Simulation summary

Within rev-vdW-DF2, the transition state for diffusion of N into the Co/Si-terminated CoSi(100) surface (1.3 N atoms/nm², between its most stable site on the surface and that up to 2.15 Å deep) is found to have a ν_⊥(N) (lower of two modes perpendicular to the path, fixed host) of 556 cm⁻¹ and a vibrational wavenumber of N in the frozen host (upper of two modes normal to the path) of 727 cm⁻¹.